With HSE06, we obtain for a Cr_{Al} center in wurtzite AlN (charge +2, spin 1/2, about Cs symmetry, nucleus: Al with 4 N at 1.87 to 1.97 Å, 3.12 Å from the atom with the most spin, mean of 2 alike) (remark: the isotropic part lacks core polarization) a principal ²⁷Al hyperfine value (smallest in size) of 8.55 MHz, a principal ²⁷Al hyperfine value (middle in size) of 9.12 MHz and a principal ²⁷Al hyperfine value (largest in size) of 13.2 MHz.

Calculations on Hf on Al's site next to a vacancy of O in θ-Al2O3 in C2/m (charge 0, spin 1/2, on the Al site with 6 O at a mean 1.93 Å and the O site with 3 Al at a mean 1.79 Å, about Cs symmetry, nucleus: Al with 6 O at 1.86 to 2.02 Å, 3.21 Å from the atom with the most spin, mean of 2 alike) with HSE06 (remark: the isotropic part lacks core polarization) yield a principal ²⁷Al hyperfine value (smallest in size) of 10.2 MHz, a principal ²⁷Al hyperfine value (middle in size) of 10.3 MHz and a principal ²⁷Al hyperfine value (largest in size) of 12.2 MHz.